Calculated properties

crystal  symmetry  functional  DOS within ~0.4 eV of E$_{F}$ [states/eV per atom]
Ti$_{2}$TaWSi$_{4}$  Pmm2, no. 25  r²SCAN  0.421
C14 Laves phase CaLi$_{2}$  -  vdW-DF-cx  0.707